Simulation summary

Crystal & Case & Functional & Remark & Thermodynamic (+2/0) level measured downwards from the conduction band minimum, with the site optimized separately for each charge state [eV] \\
\hline
V_O in low-density a-InGaZnO$_4$ (5.53 g/cm³) & N = 168 atoms, sample 3 & r2SCAN & a learned potential made the glass; not checked against measurements; the RPA puts such levels lower in energy & -0.36 \\